Calculated properties

With LDA, we obtain for the Vac$_{\mathrm{As}}$[0] defect in AlAsGa$_5$N$_5$ in P3m1 (pure-element reservoirs, 48-atom supercell) (remark: doubtful: it includes the strain energy of another functional's geometry) a defect formation energy of -0.78 eV. Calculations on the Vac$_{\mathrm{Pt}}$[0] defect in PtSnTi$_6$ in Pm$\bar{3}$ (pure-element reservoirs, 32-atom supercell) with rev-vdW-DF2 (remark: doubtful: it includes the strain energy of another functional's geometry) yield a defect formation energy of 5.36 eV.